Computed values

* OH⁻ attack on a GeH2(OH)-SiH3 cluster representing SiGe with Ge–Si bond rupture in aqueous medium, with 3 extra explicit water molecules and 1 M etchant, via an associative route: ωB97M-V/SMD//B3LYP-D4 (remark: this method missed its lab check) electronic energy of the product complex relative to the separated reactants -58.5 kJ/mol
* H2F3⁻ attack on a Si(OH)2F-OSi(OH)3 cluster representing SiO2 with Si–O bond rupture in aqueous medium, with 3 extra explicit water molecules and 1 M etchant, via an associative route: ωB97M-V/SMD//B3LYP-D4 (remark: this method missed its lab check) electronic energy of the product complex relative to the separated reactants -106.1 kJ/mol
* the aqueous cleavage of the Si-N bond of Si(OH)3-N(CH3)2 (a cluster model of SiCN) by water (helped by H3PO4), 3 further explicit waters, etchant at 1 mol/L, associative path: ωB97M-V/SMD//B3LYP-D4 (remark: this method missed its lab check) electronic energy of the product complex relative to the separated reactants -179.8 kJ/mol
* wet-etch step in which HF in water breaks the Si-C bond of the SiCN cluster model Si(NH2)3-CH2SiH3, with 3 extra explicit water molecules and 1 M etchant, via an associative route: ωB97M-V/SMD//B3LYP-D4 (remark: this method missed its lab check) electronic energy of the product complex relative to the separated reactants -202.3 kJ/mol